DFT results

At the ωB97X-D3(BJ) level, the reactant complex of the gas-phase abstraction Al(CH3CH(CH3)O)(CH3)2 + Br → Al(CH3CH(CH3)O)(CH2)(CH3) + HBr (calculated as a doublet) shows a d(C–H) for the bond broken by the reaction of 1.09 angstrom, a Mayer bond order of the C–H bond broken in the reaction of 0.94, a Br-H bond distance (bond that forms during the reaction) of 3.42 angstrom and a Mayer bond index of the Br-H bond that the reaction creates of 0.00. At the ωB97X-D3(BJ) level, the reactant complex of the gas-phase abstraction Cu(dmap)2 + OH → Cu(CH3N(CH2)CH2CH(CH3)O)(dmap) + H2O (singlet; dmap: 1-dimethylamino-2-propoxide) shows a d(C–H) for the bond broken by the reaction of 1.10 angstrom, a Mayer bond order of the C–H bond broken in the reaction of 0.94, an O-H bond distance (bond that forms during the reaction) of 2.35 angstrom and a Mayer bond index of the O-H bond that the reaction creates of 0.00. At the ωB97X-D3(BJ) level, the gas-phase abstraction Sc(Me-amd)3 + CH3 → Sc(CH3NC(CH3)NCH2)(Me-amd)2 + CH4 (Me-amd: N,N'-dimethylacetamidinate) shows a d(C-H) for the reacting bond of reactant 1 of 1.11 angstrom, a C-H Mayer BO (reacting bond, reactant 1) of 0.95, a Hirshfeld charge q_Sc in reactant 1 of 0.50 e and a Hirshfeld (stockholder) charge on the carbon atom at the site of reaction in the first reactant of -0.06 e. At the ωB97X-D3(BJ) level, the vapor-phase conversion of Si(CH₃)₄ and NH₂ into Si(CH₂)(CH₃)₃ and NH₃ by an abstraction mechanism shows a d(C-H) for the reacting bond of reactant 1 of 1.10 angstrom, a C-H Mayer BO (reacting bond, reactant 1) of 0.93 and a Hirshfeld (stockholder) charge on the carbon atom at the site of reaction in the first reactant of -0.24 e. According to ωB97X-D3(BJ), the transition state of the gas-phase abstraction SiH(N(CH3)2)3 + H → SiH(N(CH2)(CH3))(N(CH3)2)2 + H2 (on the doublet potential energy surface) has a C···H separation in the bond undergoing cleavage of 1.27 angstrom, a C-H Mayer bond order (breaking bond) of 0.60, a length of the forming H–H bond of 1.06 angstrom and a MBO of the forming H–H bond of 0.36. At the ωB97X-D3(BJ) level, the reactant complex of the gas-phase reaction MoH2Cp2 + Si(OCH3)(OSiH3)3 → MoH(OSi(OSiH3)3)Cp2 + CH4 (singlet; second reactant: a molecular model of a methoxy group; surface modeled: silica) shows a C-H bond distance (bond that forms during the reaction) of 3.31 angstrom and a Mayer bond index of the C-H bond that the reaction creates of 0.00. At the ωB97X-D3(BJ) level, the reactant complex of the gas-phase abstraction Rh(EtCp)(chd) + F → Rh(cyclo[C(CHCH3)CHCHCHCH])(chd) + HF (doublet; chd: 1,3-cyclohexadiene) shows a d(C–H) for the bond broken by the reaction of 1.10 angstrom, a Mayer bond order of the C–H bond broken in the reaction of 0.93, a F-H bond distance (bond that forms during the reaction) of 3.03 angstrom and a Mayer bond index of the F-H bond that the reaction creates of 0.00. According to ωB97X-D3(BJ), the abstraction reaction of Al(CH₃CH(CH₃)O)(CH₃)₂ with H in the gas phase, yielding Al(CH₃C(CH₃)O)(CH₃)₂ and H₂ has a d(C-H) for the reacting bond of reactant 1 of 1.11 angstrom, a C-H Mayer BO (reacting bond, reactant 1) of 0.92, a Hirshfeld charge q_Al in reactant 1 of 0.61 e and a Hirshfeld (stockholder) charge on the carbon atom at the site of reaction in the first reactant of 0.03 e. At the ωB97X-D3(BJ) level, the prereactive complex in the gas-phase abstraction reaction of Ga(C₂H₅)₃ with NH₂ forming Ga(CH₃CH)(C₂H₅)₂ and NH₃ (calculated as a doublet) shows a d(C–H) for the bond broken by the reaction of 1.09 angstrom, a Mayer bond order of the C–H bond broken in the reaction of 0.95, a N-H bond distance (bond that forms during the reaction) of 3.22 angstrom and a Mayer bond index of the N-H bond that the reaction creates of 0.00. At the ωB97X-D3(BJ) level, the transition state for the gas-phase abstraction reaction Ga(C₂H₅)₃ + Br → Ga(C₂H₄)(C₂H₅)₂ + HBr (on the doublet potential energy surface) shows a C···H separation in the bond undergoing cleavage of 1.97 angstrom, a C-H Mayer bond order (breaking bond) of 0.15, a forming Br–H bond length of 1.47 angstrom and a MBO of the forming Br–H bond of 0.83. At the ωB97X-D3(BJ) level, the vapor-phase conversion of Nb(CH₃O)₅ and NH₂ into Nb(CH₃O)₄(HCHO) and NH₃ by an abstraction mechanism shows a d(C-H) for the reacting bond of reactant 1 of 1.10 angstrom, a C-H Mayer BO (reacting bond, reactant 1) of 0.96, a Hirshfeld charge q_Nb in reactant 1 of 1.00 e and a Hirshfeld (stockholder) charge on the carbon atom at the site of reaction in the first reactant of -0.03 e. At the ωB97X-D3(BJ) level, the gas-phase Ta(CH₃)₃Cl₂ + CH₃ → Ta(CH₂)(CH₃)₂Cl₂ + CH₄ abstraction transition state (on the doublet potential energy surface) shows a C···H separation in the bond undergoing cleavage of 1.30 angstrom, a C-H Mayer bond order (breaking bond) of 0.56, a forming C–H bond length of 1.41 angstrom and a MBO of the forming C–H bond of 0.48. According to ωB97X-D3(BJ), the gas-phase abstraction Ir(EtCp)(CO)2 + Cl → Ir(cyclo[C(CHCH3)CHCHCHCH])(CO)2 + HCl has a d(C-H) for the reacting bond of reactant 1 of 1.10 angstrom, a C-H Mayer BO (reacting bond, reactant 1) of 0.94, a Hirshfeld charge q_Ir in reactant 1 of 0.04 e and a Hirshfeld (stockholder) charge on the carbon atom at the site of reaction in the first reactant of -0.07 e. At the ωB97X-D3(BJ) level, the pre-reaction complex for the gas-phase abstraction reaction Ga(CH₃)₃ + O → Ga(CH₂)(CH₃)₂ + OH (in the S = 1 spin state) shows a d(C–H) for the bond broken by the reaction of 1.09 angstrom, a Mayer bond order of the C–H bond broken in the reaction of 0.96, an O-H bond distance (bond that forms during the reaction) of 3.09 angstrom and a Mayer bond index of the O-H bond that the reaction creates of 0.00. At the ωB97X-D3(BJ) level, the product complex of the gas-phase abstraction Ni(tmeda)Cl2 + OH → Ni(CH3N(CH2)CH2CH2N(CH3)CH3)Cl2 + H2O (doublet; tmeda: tetramethylethylenediamine) (remark: spin-contaminated) shows a d(C–H) for the bond broken by the reaction of 3.25 angstrom, a Mayer bond order of the C–H bond broken in the reaction of 0.00, an O-H bond distance (bond that forms during the reaction) of 0.97 angstrom and a Mayer bond index of the O-H bond that the reaction creates of 0.93. At the ωB97X-D3(BJ) level, the reactant complex of the gas-phase abstraction Ir(MeCp)(chd) + O → Ir(cyclo[CH2CHCHCHCHCH])(MeCp) + OH (triplet; chd: 1,3-cyclohexadiene) shows a d(C–H) for the bond broken by the reaction of 1.10 angstrom, a Mayer bond order of the C–H bond broken in the reaction of 0.93, an O-H bond distance (bond that forms during the reaction) of 2.40 angstrom and a Mayer bond index of the O-H bond that the reaction creates of 0.00. At the ωB97X-D3(BJ) level, the gas-phase abstraction Ru(Me-amd)2(CO)2 + OH → Ru(CH3NC(CH2)NCH3)(Me-amd)(CO)2 + H2O (Me-amd: N,N'-dimethylacetamidinate) shows a d(C-H) for the reacting bond of reactant 1 of 1.10 angstrom, a C-H Mayer BO (reacting bond, reactant 1) of 0.95, a Hirshfeld charge q_Ru in reactant 1 of 0.42 e and a Hirshfeld (stockholder) charge on the carbon atom at the site of reaction in the first reactant of -0.10 e.